First-principles data

Compound  Space group  Theory  Hole mass in the heaviest direction [mₑ]  Holes' distance to the next band at their edge [eV]  Electrons' least distance to the next band, among the states near their edge [eV]  Holes' least distance to the next band, among the states near their edge [eV]
RbPbI3  Cmcm, no. 63  r2SCAN+rVV10  0.89  0.42  0.00  0.30